[Sc(C2H7O7P2)(H2O)6]²⁺ in aqueous solution, square antiprismatic, singlet, ligand bound by 2 phosphoryl O, protonated at alcohol O and phosphoryl O ×3; ligand, in any protonation state: 1-hydroxyethane-1,1-diphosphonate
functional: B3LYP-D4/C-PCM with no outer waters
shortest bond length from Sc to the ligand's phosphoryl O: 2.130 Å
longest bond length from Sc to the ligand's phosphoryl O: 2.193 Å
shortest bond length from Sc to water: 2.249 Å
longest bond length from Sc to water: 2.291 Å